Calculations on O′3-type Na₃Co₂SbO₆ with r2SCAN+U+rVV10 yield a G-modulus of 69 GPa and an E of 173 GPa. With r2SCAN+rVV10, we obtain for CdGaAsS in R3m, rhombohedral a G-modulus of 30 GPa and an E of 80 GPa. With r²SCAN, we obtain for Ba3CrN3 in P63/m a G-modulus of 20.8 GPa and an E of 52 GPa. Calculations on BaMg₂(PO₄)₂ in R3̄, rhombohedral with r²SCAN yield a G-modulus of 56 GPa and an E of 135 GPa. With r²SCAN, we obtain for copper cadmium gallium selenide (CuCd₂GaSe₄) in I4̄2m, tetragonal a G-modulus of 21 GPa and an E of 56 GPa. With r2SCAN+rVV10, we obtain for scandium lead carbide (Sc₃PbC) in Pm3̄m, cubic a G-modulus of 86 GPa and an E of 203 GPa. With r²SCAN, we obtain for Hf₄BN₃ in R3̄m, rhombohedral a G-modulus of 163 GPa and an E of 401 GPa. With r2SCAN+rVV10, we obtain for lanthanum bismuth telluride (La₂BiTe) in R3̄m, rhombohedral a G-modulus of 30 GPa and an E of 77 GPa. With r2SCAN+rVV10, we obtain for barium indium phosphide (Ba₃In₂P₄) in C2/c, monoclinic a G-modulus of 24 GPa and an E of 61 GPa. Calculations on inverse perovskite Ba₃GeO in Pnma, orthorhombic with r2SCAN+rVV10 yield a G-modulus of 23 GPa and an E of 59 GPa. Calculations on iron germanide (Fe₁₃Ge₃) in Pm3̄m, cubic with r²SCAN yield a G-modulus of 33 GPa and an E of 91 GPa. Calculations on magnesium hafnium nitride (Mg₂HfN₂) in P3̄m1, trigonal with r2SCAN+rVV10 yield a G-modulus of 71 GPa and an E of 180 GPa.